First-principles data

gas-phase dissociative ionization e⁻ + ZrF4(py) → ZrF4⁺ + pyridine + 2 e⁻, py: pyridine by B2GP-PLYP-D3(BJ)//ωB97X-D3(BJ) (remark: not checked against measurements) => thermochemical threshold at 0 K 15.17 eV
HCOOH adsorbed on Ru(10-15) by rev-vdW-DF2 (remark: some starts fell apart, so it may be short-lived) => ΔE_ZPE upon adsorption 0.01 eV, net atoms-in-molecules (AIM) charge of the adsorbate -0.44 e, ΔΦ_ads at an area of 1.35 nm² per adsorbate -0.16 eV, upper end of the adsorbate's harmonic vibrational spectrum 3537 1/cm